Computed values

[MGGAC] zirconium monotelluride (P-6m2): density of states within about 0.2 eV of the Fermi energy = 0.134 states/eV per atom